{"formula": "Sc2AgAl", "sg": "P4/mmm", "case": "on the lattice of Sc2CuAl", "xc": "DFT-PBEsol", "(ρλ)_ab [10⁻¹⁶ Ω m²]": 17.30, "product of resistivity and electron mean free path along the c direction [10⁻¹⁶ Ω m²]": 10.80}
{"formula": "AlInTiHf", "sg": "#99", "xc": "DFT-r2SCAN", "(ρλ)_ab [10⁻¹⁶ Ω m²]": 8.696, "product of resistivity and electron mean free path along the c direction [10⁻¹⁶ Ω m²]": 36.64}
{"formula": "SnV", "sg": "#166", "xc": "DFT-PBEsol", "(ρλ)_ab [10⁻¹⁶ Ω m²]": 10.84, "product of resistivity and electron mean free path along the c direction [10⁻¹⁶ Ω m²]": 7.023, "relative energy E_rel (reference: P6/mmm structure) [meV/atom]": 358.8}
{"formula": "Sc2PC", "sg": "R-3m", "xc": "N12", "(ρλ)_ab [10⁻¹⁶ Ω m²]": 10.04, "product of resistivity and electron mean free path along the c direction [10⁻¹⁶ Ω m²]": 37.25}
{"formula": "ScSe", "sg": "#187", "xc": "DFT-PBEsol", "(ρλ)_ab [10⁻¹⁶ Ω m²]": 9.234, "product of resistivity and electron mean free path along the c direction [10⁻¹⁶ Ω m²]": 13.34}
{"formula": "TiTaSi2P2", "sg": "#99", "xc": "DFT-PBEsol", "(ρλ)_ab [10⁻¹⁶ Ω m²]": 15.63, "product of resistivity and electron mean free path along the c direction [10⁻¹⁶ Ω m²]": 53.75, "ν (Hill average)": 0.276, "longitudinal sound velocity vl (polycrystalline) [km s⁻¹]": 6.589, "shear sound speed (polycrystalline) [km s⁻¹]": 3.665, "Debye temperature from elastic wave velocities [K]": 497.7}
{"formula": "NiAs-type PtSn", "sg": "P63/mmc", "xc": "DFT-r2SCAN", "(ρλ)_ab [10⁻¹⁶ Ω m²]": 8.623, "product of resistivity and electron mean free path along the c direction [10⁻¹⁶ Ω m²]": 16.13}
{"formula": "Zr2CO", "sg": "#166", "case": "at 2 GPa", "xc": "DFT-r2SCAN", "(ρλ)_ab [10⁻¹⁶ Ω m²]": 9.430, "product of resistivity and electron mean free path along the c direction [10⁻¹⁶ Ω m²]": 29.97}